Zn4AgIrSi2 (No. 187) was studied in vdW-DF-cx, where its density of states within about 0.2 eV of the Fermi level equals 0.295 states/eV per atom.

Al4Ba (No. 139) was studied in DFT-PBEsol, where its density of states within about 0.2 eV of the Fermi level equals 0.279 states/eV per atom, its shear modulus (Hill average) equals 34.38 GPa, its Young's modulus (Hill average) equals 85.55 GPa, its elastic constant C11 equals 92.68 GPa, its elastic constant C12 equals 30.86 GPa and its elastic constant C13 equals 35.52 GPa.

Within optPBE-vdW, CoMgGe (No. 129) (+0.75% equibiaxial strain in (001)) is found to have a density of states within about 0.2 eV of the Fermi level of 0.696 states/eV per atom, an energy relative to the unstrained cell of 0.898 meV/atom and a mean in-plane stress, positive in tension of 1.120 GPa.

Zr3C2N (I4/mmm) was studied in DFT (LDA), where its density of states within about 0.2 eV of the Fermi level equals 0.227 states/eV per atom.

CuIrMoV (No. 47) was studied in DFT-r2SCAN, where its density of states within about 0.2 eV of the Fermi level equals 0.610 states/eV per atom, its mean Fermi velocity equals 4.559 10⁵ m/s, its Drude plasma energy (mean over directions) equals 5.739 eV and its resistivity times mean free path, ρλ (mean over directions) equals 8.598 10⁻¹⁶ Ω m².

Mn2CuGe (P4/mmm) was studied in N12, where its density of states within about 0.2 eV of the Fermi level equals 0.526 states/eV per atom, its mean Fermi velocity equals 3.124 10⁵ m/s, its spin polarisation near the Fermi level equals -20.32 % and its largest spin moment on one atom equals 2.429 μB.

cobalt monophosphide (No. 109) was studied in DFT-r2SCAN, where its density of states within about 0.2 eV of the Fermi level equals 0.744 states/eV per atom and its mean Fermi velocity equals 3.166 10⁵ m/s.

EuMg2As2 (No. 164) (-0.5% equibiaxial strain in (0001)) was studied in DFT (LDA), where its density of states within about 0.2 eV of the Fermi level equals 0.939 states/eV per atom, its spin polarisation near the Fermi level equals 97.81 % and its largest spin moment on one atom equals 6.739 μB.

Within DFT-r2SCAN, Cu2Nb (No. 191) (in the NbAu2 lattice) is found to have a density of states within about 0.2 eV of the Fermi level of 0.367 states/eV per atom, a mean Fermi velocity of 4.221 10⁵ m/s, a Drude plasma energy (mean over directions) of 3.841 eV, a Drude plasma energy (in the basal plane) of 1.911 eV, a Drude plasma energy (along c) of 6.079 eV and a resistivity times mean free path, ρλ (mean over directions) of 21.51 10⁻¹⁶ Ω m².

Within DFT-HSE06, Al4CdRhY2 (No. 38) is found to have a density of states within about 0.2 eV of the Fermi level of 0.264 states/eV per atom.

ordered Sr0.5Ca0.5N2 (No. 5) (-1% axial strain in the [010] direction) was studied in LAK, where its density of states within about 0.2 eV of the Fermi level equals 0.432 states/eV per atom.

Experiment gives unstrained Ni3Mn (Pm-3m) an ordered moment of 3.2 μB (for Mn, ordered alloy). Within DFT-HSE06, L12 Ni3Mn (No. 221) (+0.8% equibiaxial strain in (001)) is found to have a density of states within about 0.2 eV of the Fermi level of 0.314 states/eV per atom, a spin polarisation near the Fermi level of -23.06 %, a largest spin moment on one atom of 3.953 μB, an energy relative to the unstrained cell of 0.610 meV/atom and a mean in-plane stress, positive in tension of 1.023 GPa.

3R-tantalum(IV) sulfide (-1% axial strain in the [0001] direction) was studied in r2SCAN+D3(BJ), where its density of states within about 0.2 eV of the Fermi level equals 0.747 states/eV per atom, its mean Fermi velocity equals 2.697 10⁵ m/s, its energy relative to the unstrained cell equals 0.315 meV/atom and its uniaxial stress, positive in tension equals -0.551 GPa.

WMo5 (P-3m1) was studied in DFT-r2SCAN, where its density of states within about 0.2 eV of the Fermi level equals 0.532 states/eV per atom, its Drude plasma energy (mean over directions) equals 8.185 eV, its Drude plasma energy (in the basal plane) equals 8.140 eV, its Drude plasma energy (along c) equals 8.275 eV, its resistivity times mean free path, ρλ (mean over directions) equals 6.739 10⁻¹⁶ Ω m² and its resistivity times mean free path, ρλ (in the basal plane) equals 6.801 10⁻¹⁶ Ω m².

Within DFT (LDA), rutile iridium dioxide (strained +1.12% in shear between [100] and [001]) is found to have a density of states within about 0.2 eV of the Fermi level of 0.481 states/eV per atom.

SrMgCd2Zn2 (P-3m1) was studied in AM05, where its density of states within about 0.2 eV of the Fermi level equals 0.451 states/eV per atom.

Within r2SCAN+rVV10, silver indium diselenide (No. 166) (-1.5% axial strain in the [1-100] direction) is found to have a density of states within about 0.2 eV of the Fermi level of 0.228 states/eV per atom, a mean Fermi velocity of 3.603 10⁵ m/s, an energy relative to the unstrained cell of 1.267 meV/atom and a uniaxial stress, positive in tension of -1.224 GPa.

Within HISS, Ta2Zr2VN5 (P-6m2) is found to have a density of states within about 0.2 eV of the Fermi level of 0.307 states/eV per atom.

Ru2Si3 (I4/mmm) (on the lattice of Ru2Al3) was studied in DFT-r2SCAN (remark: doubtful: a missing or small moment may come from starting with too little spin, or none), where its density of states within about 0.2 eV of the Fermi level equals 0.843 states/eV per atom.

Within DFT-HSE06, ordered Ba0.5Sr0.5IrGe3 (No. 38) is found to have a density of states within about 0.2 eV of the Fermi level of 0.309 states/eV per atom.

Within DFT-PBEsol, Pd3Ge (No. 221) (in the Pd3Sn lattice) is found to have a density of states within about 0.2 eV of the Fermi level of 0.352 states/eV per atom and a mean Fermi velocity of 2.115 10⁵ m/s.

Ni2TaB2 (No. 139) (in the HfNi2B2 lattice) was studied in PBEsol+SOC, where its density of states within about 0.2 eV of the Fermi level equals 0.632 states/eV per atom.

Within rVV10, MoVS4 (No. 6) is found to have a density of states within about 0.2 eV of the Fermi level of 0.560 states/eV per atom.

Within DFT-r2SCAN, WTa2SiC4 (No. 156) (-0.8% equibiaxial strain in (0001)) is found to have a density of states within about 0.2 eV of the Fermi level of 0.451 states/eV per atom, an energy relative to the unstrained cell of 1.710 meV/atom and a mean in-plane stress, positive in tension of -2.831 GPa.